Computed values

Calculations on the (11-20) surface of Pb3SSe2 in P-3m1 (6.4 Å film) with r²SCAN yield a VBM depth below vacuum of 4.40 eV.

With vdW-DF2, we obtain for the (100) face of CSi<sub>2</sub>Sn in #42 (12.8 Å film) a VBM depth below vacuum of 5.04 eV.

Calculations on Ni incorporated on the Li sublattice (next to 4 Li and 4 Si) in Li<sub>2</sub>MgSi (lithium magnesium silicide) in #216 (1 in 32) with HSE yield a calculated HOMO-LUMO gap of 0.000 eV.

With PET-OMat-S (machine-learned potential), we obtain for intermetallic Ti<sub>3</sub>Rh<sub>2</sub>Pt<sub>2</sub> in #12 a bulk elastic modulus of 187 GPa.

With HSE06+D3(BJ), we obtain for a sheet of In3Ga5Se4S4 in Pm (1 layer) a calculated E<sub>g</sub>^dir of 2.706 eV and a hole effective mass (harmonic mean over directions) of 2.859 m0.

With DFT-LDA, we obtain for the (001) face of YRu<sub>4</sub>P<sub>2</sub> (yttrium ruthenium phosphide) in #136 (9.4 Å film) a density of states within about 0.2 eV of the Fermi energy of 1.077 states/eV per atom.

Calculations on the (10-10) face of intermetallic CrIr<sub>5</sub> in #189 (8.1 Å film) with HSE (remark: doubtful) yield a workfunction of 4.80 eV.

With r²SCAN, we obtain for K incorporated on the Ta sublattice in Ta<sub>2</sub>Si (tantalum silicide) in #140 (1 in 16) a density of states within about 0.4 eV of the Fermi energy of 0.524 states/eV per atom.

Calculations on the (100) face of CuGaO<sub>3</sub>SSr<sub>2</sub> in #129 (7.7 Å film) with r²SCAN yield an electron affinity of 2.95 eV.

With r²SCAN, we obtain for the (100) surface of Sc2Mn2CSi2 in I4/mmm (7.5 Å film) a surface formation energy of 1.63 J/m^2.

Calculations on Pb incorporated on the Ta sublattice in TiAl3-type Pd<sub>3</sub>Ta (1 in 9) with r²SCAN yield a substitution energy E<sub>sub</sub> of 1.05 eV.

Calculations on the (100) face of YScTe (yttrium scandium telluride) in #129 (6.3 Å film) with r²SCAN yield a surface formation energy of 0.92 J/m^2.

With GGA-PBEsol, we obtain for AsGa<sub>6</sub>P<sub>5</sub> in #146 an average volume per atom of 20.5 A^3/atom.

With WC, we obtain for AgB<sub>2</sub>Ba<sub>2</sub>S<sub>6</sub> in #12 a ΔE<sub>f</sub> of -1.04 eV/atom.

Calculations on the (100) surface of Ir3Pt in I4/mmm (7.7 Å film) with r²SCAN yield an average nearest-neighbor distance of 2.660 Å, an extent of the slab's atomic coordinates along the surface normal of 5.817 Å and a shortest interatomic distance of 2.641 Å.

With r²SCAN, we obtain for SrNi3Ge2 in P63/mmc a density of states within about 0.4 eV of the Fermi energy of 0.522 states/eV per atom.

With r²SCAN, we obtain for intermetallic AgCu<sub>4</sub>Sn in #216 a density of states within about 0.4 eV of the Fermi energy of 0.357 states/eV per atom.

With rMS-RPBEl, we obtain for Ba substituting for Sr in Sr2IrPt3Ge4 in C222 (1 in 6) (remark: doubtful: it includes the strain energy of another functional's geometry) a substitution energy E<sub>sub</sub> of 0.33 eV.

With r²SCAN+D3(BJ), we obtain for a neutral Bi vacancy (site 1 of 2) in KBi2SbO6 in R3 (40-atom cell, from the pure elements) an energy of formation of 4.95 eV.

Calculations on Zr<sub>3</sub>NbN<sub>3</sub> (zirconium niobium nitride) in #63 with PET-OMat-S (machine-learned potential) yield an average volume per atom of 13.4 A^3/atom.

Calculations on the (100) face of LiBaGaP<sub>2</sub> (lithium barium gallium phosphide) in #12 (21.6 Å film) with HSE yield a calculated E<sub>g</sub>^dir of 1.212 eV.

Calculations on intermetallic CoPt<sub>3</sub> in #139 with BEEF-vdW yield a density of states within about 0.2 eV of the Fermi energy of 1.241 states/eV per atom, an average Fermi velocity of 3.181 10⁵ m/s, a spin polarization near the Fermi level of -30.33 % and a max. atomic spin moment m<sub>s</sub> of 1.955 Bohr magnetons. In experiments on CoPt3 (L1_2 ordered, Pm-3m), the ordered moment is 1.64 μB (for Co, bulk, chemically ordered, polarized neutron scattering).

With r²SCAN, we obtain for the (110) face of intermetallic HfAgCuIn in #216 (13.8 Å film) (remark: doubtful: the cells may differ in a second way, such as a distortion that only some of them made, so their differences needn't come from the stated change) a surface formation energy of 1.29 J/m^2.

Calculations on a neutral Ga monovacancy (12-fold site) in intermetallic ZrMnGa<sub>5</sub> in #123 (28-atom cell, from the pure elements) with MACE-MPA-0 (machine-learned potential) yield an energy of formation of 0.90 eV.